Calculated properties

At the r2SCANh level, monoclinic Ti4Cu3Li2Na3O12 (C2/m) shows a formation energy of -2.5 eV/atom.

According to Boltzmann equation in the hybrid HSE06, with Y's mass set to 138.9, monoclinic LaYO4 (Cm) (temperature: 300, mass of: Y, mass: 138.9) has a coherence fraction κC/κL at room temperature (HSE06 phonon BTE, one element's mass changed) of 2.54 %, a 4ph share of the total scattering rate of heat-carrying phonons at room temperature (HSE06 phonon BTE, mass substitution on one element) of 5.0 %, a κL-weighted median phonon MFP at room temperature (HSE06 BTE, one element's atomic mass modified) of 27.7 nm, a κ_lat(300 K) along the a axis from the BTE with HSE06 force constants and mass substitution on one element of 7.87 W/(m K), a lattice thermal conductivity along the b axis at room temperature from the Boltzmann transport equation in HSE06 with the atomic mass of one element changed of 7.38 W/(m K) and a c-axis lattice thermal conductivity κl at room temperature from Boltzmann transport with the HSE06 hybrid functional and a modified mass for one element of 5.87 W/(m K).

According to AMSET without the carriers' screening of phonons (r2SCAN's bands fitted to HSE06's, with spin-orbit coupling), SiC4 (Pn-3m) (temperature: 900, bands: hse06, carriers: holes, doping: 19) has an AMSET-calculated hole mobility μh at 900 K of 2 cm² V⁻¹ s⁻¹, a second-best-axis μp at 900 K computed with AMSET of 2 cm² V⁻¹ s⁻¹, a ratio of POP to total scattering rate for holes in the pristine crystal at T = 900 K of 93 %, an inverse hole lifetime due to polar phonons in the impurity-free crystal at 900 K of 457.3 per ps, a hole drift mobility μ computed using AMSET at a carrier density of 10¹⁹ cm⁻³ and 900 K of 1 cm² V⁻¹ s⁻¹ and an AMSET-predicted p-type electrical conductivity at a carrier density of 10¹⁹ cm⁻³ and T = 900 K of 2 S/cm.

At the DFT (r2SCAN) level, the (170) surface of orthorhombic Re2Ta3B2 (Cmmm) shows a surface energy γ of 3.6 J m-2.